## BeInAlTe4 (I-4, #82)
r2SCAN results
density: 5.08 g/cm3
cohesion energy: 3.19 eV atom⁻¹

## Ti2SCl2 (P-3m1, #164), non-spin-polarized
rev-vdW-DF2 results
density: 3.55 g/cm3
density of states at the Fermi energy: 0.452 per eV per atom